Computed values

## zirconium tetrafluoride (P4₂/m)
DFT (r2SCAN) results
static permittivity: 11.0